Computed values

Within r²SCAN, Zn₂GaTaN₄ (#31) (evaluated at temperature T = 600 K) is found to have a phonon frequency at which cumulative κ_lat reaches 50% of the total of 64 1/cm and a phonon frequency at which cumulative κ_lat reaches 90% of the total of 146 1/cm.

RhSbO₄ (#14) (evaluated at temperature T = 600 K) was studied in r²SCAN, where its phonon frequency at which cumulative κ_lat reaches 50% of the total equals 108 1/cm and its phonon frequency at which cumulative κ_lat reaches 90% of the total equals 248 1/cm.

Within r²SCAN, CdZn₂S₃ (#9) (evaluated at temperature T = 600 K) is found to have a phonon frequency at which cumulative κ_lat reaches 50% of the total of 37 1/cm and a phonon frequency at which cumulative κ_lat reaches 90% of the total of 87 1/cm.

Ag₂FeInO₄ (#164) (evaluated at temperature T = 600 K) was studied in r2SCAN+U, where its phonon frequency at which cumulative κ_lat reaches 50% of the total equals 75 1/cm and its phonon frequency at which cumulative κ_lat reaches 90% of the total equals 201 1/cm.